OH-terminated anatase TiO2(001) (4.7 terminal OH nm⁻²), Ti atom (in F3Ti; bonded to 3 F, and to 2 O of the surface) of the adsorbed product of the step O-H* + TiF4 → O-TiF3* + HF, adsorbed at a surface density of 0.78 × 10¹⁴ per cm²
functional: r2SCAN+rVV10
remark: the real surface's full reconstruction is left out; the product may have lower forms
shortest Ti–F bond length: 1.76 Å
length of the longest titanium–fluorine bond: 1.82 Å
shortest adsorbate–surface Ti–O distance: 1.81 Å
maximum Ti–O bond distance to the substrate: 2.17 Å
Δz above the uppermost heavy atom of the adsorbate-free surface: 1.3 Å